LuScAl2O6 (space group I-42m) was studied in DFT-PBEsol (remark: without LO-TO splitting), where its top zone-centre optical mode equals 838 cm^-1.

Ni3Co3Sn2 (space group Pmm2) was studied in DFT-PBE, where its volume per atom equals 13.0 Å3/atom.

GaIn3O6 (space group R3) was studied in DFT-PBE, where its electron effective mass equals 0.15 m_0.

Within SevenNet-l3i5 (machine-learned potential), PtIr3SiGe3 (space group Pm) is found to have a modulus of rigidity (Hill average) of 37.65 GPa and an aggregate Young's modulus Y (VRH) of 105.3 GPa.

Within DFT-PBEsol, In3Ga2AlSb6 (space group C222) is found to have a ΔEf of -0.08 eV per atom.

Within DFT-r2SCAN, NiAs-type PtSb (+2% biaxial strain in the (0001) plane, other dimensions held) is found to have an electronic density of states near the Fermi level (within about 0.2 eV) of 0.451 states/eV per atom, a mean Fermi velocity ⟨vF⟩ of 7.861 10⁵ m/s, a strain energy Es of 15.00 meV atom⁻¹ and an average in-plane stress (tensile positive) of 5.326 GPa.

Within PET-OMat-S (machine-learned potential), BaSrZrNbO6 (space group F-43m) (+1.6% biaxial strain in the (110) plane) is found to have a volume per atom of 14.7 Å3/atom.

Mn2OSe (space group P-4m2) (+2% biaxial strain in the (001) plane) was studied in PET-OMat-S (machine-learned potential), where its volume per atom equals 19.2 Å3/atom.